{"compound": "Sc2GeTe4", "space_group": "C2/m", "method": "r2SCAN+rVV10", "average Sc vibrational frequency ωav [1/cm]": 179, "average Ge vibrational frequency ωav [1/cm]": 89, "average Te vibrational frequency ωav [1/cm]": 97}
{"compound": "SrGeS2", "space_group": "Pm", "method": "r2SCAN", "largest linear electro-optic coefficient [pm/V]": 45.2, "(n³r)_max [pm/V]": 1130, "maximum electro-optic figure of merit n³r/ε (ε along the field) [pm/V]": 38.3}
{"compound": "InSiSe3", "space_group": "P-31m", "system": "holes", "method": "r2SCAN+SOC", "thermopower at 300 K for a doping level of 1e+18 cm⁻³ [μV/K]": 627, "thermopower at 300 K for a doping level of 1e+19 cm⁻³ [μV/K]": 429, "thermopower at 300 K for a doping level of 1e+20 cm⁻³ [μV/K]": 234, "thermopower at 300 K for a doping level of 1e+21 cm⁻³ [μV/K]": 74}
{"compound": "barium magnesium ruthenium oxide Ba3MgRu2O9", "space_group": "P-3m1", "system": "at 300 K", "method": "r2SCAN", "lattice thermal conductivity along the a axis [W m-1 K-1]": 6.8, "phonon thermal conductivity along b [W m-1 K-1]": 6.8, "c-axis phonon thermal conductivity kph [W m-1 K-1]": 6.4}
{"compound": "lanthanum gallium selenide La5GaSe8", "space_group": "I-4", "system": "n-type carriers", "method": "r2SCAN+SOC", "highest power factor normalised by the relaxation time at 300 K with a Seebeck coefficient of magnitude no less than 100 microvolts per K [×10¹⁰ W/(m K² s)]": 3.0}
{"compound": "copper vanadium fluoride CuVF6", "space_group": "P-1", "system": "at 300 K", "method": "r2SCAN", "median mean free path of heat-carrying phonons [nm]": 12, "v_median of heat-carrying phonons [km/s]": 2.7, "median relaxation time of heat-carrying phonons [ps]": 4.1}
{"compound": "magnesium palladium oxide MgPdO3", "space_group": "R3c", "method": "r2SCAN", "elastic stiffness C11 [GPa]": 307, "elastic stiffness C12 [GPa]": 127, "elastic stiffness C13 [GPa]": 139, "elastic stiffness C33 [GPa]": 262, "elastic stiffness C44 [GPa]": 129, "elastic stiffness C14 [GPa]": -21.1}
{"compound": "LiLa2SbO6", "space_group": "P21/c", "method": "r2SCAN", "Li a-axis RMS displacement at 298 K [Å]": 0.131, "rms displacement of Li along the b axis at 298 K [Å]": 0.133, "rms displacement of Li along c at 298 K [Å]": 0.122, "La a-axis RMS displacement at 298 K [Å]": 0.076, "rms displacement of La along the b axis at 298 K [Å]": 0.079, "rms displacement of La along c at 298 K [Å]": 0.075}
{"compound": "barium phosphide BaP3", "space_group": "P21/c", "system": "at 300 K", "method": "r2SCAN+rVV10", "third- to second-order force ratio F3/F2 in percent at classical thermal displacements": 20, "percentage contribution of four-phonon processes to the scattering of heat-carrying phonons": 7, "coherence contribution to lattice thermal conductivity in percent": 7}
{"compound": "AgGaGeO4", "space_group": "I-4", "method": "r2SCAN", "Raman shift of the strongest line [1/cm]": 434, "percent area of the most intense Raman band": 74, "scattering efficiency of the strongest Raman-active phonon [×10⁻⁹ per cm per sr]": 340, "total Raman efficiency S_tot [×10⁻⁹ per cm per sr]": 460, "average electronic permittivity εel": 3.36}
{"compound": "Ba2Co2ClF7", "space_group": "P21/m", "method": "r2SCAN+U and HSE06", "highest longitudinal-optic (LO) polar mode frequency [1/cm]": 511}
{"compound": "calcium rhodium boride Ca3Rh8B6", "space_group": "Fmmm", "system": "n-type carriers", "method": "r2SCAN+SOC", "remark": "The undoped crystal's own electrons and holes change the coefficient by 10 μV/K or more up to 10²¹ per cm³ at 300 K, up to 10²¹ at 600 K and up to 10²¹ at 900 K, and the second set's often at heavier doping and lower temperature too. Those values, of which some even have their sign reversed, hang on the overlap, and on giving electrons and holes the same relaxation time. r2SCAN can close a real gap", "thermopower at 900 K for a doping level of 1e+18 cm⁻³ [μV/K]": -1, "thermopower at 900 K for a doping level of 1e+19 cm⁻³ [μV/K]": -1, "thermopower at 900 K for a doping level of 1e+20 cm⁻³ [μV/K]": 0, "thermopower at 900 K for a doping level of 1e+21 cm⁻³ [μV/K]": 4}